Within DFT (r2SCAN), a Zn atom (bonded to 4 O; 2.16 Å from the defect) at an O vacancy holding two H (charge 0; as two H on metals; the missing O was bonded to 2 In and 1 Zn; nearest metals In at 2.0 Å, In at 2.1 Å, Zn at 2.2 Å, Ga at 2.9 Å and Zn at 3.3 Å) in a-InGaZnO4 (cooling rate 3 K/ps) (remark: such values missed their lab check; a learned potential made the glass; the sign means little, as η is near 1) is found to have a C_Q(⁶⁷Zn) of 30.2 MHz and an EFG asymmetry parameter η of 0.92.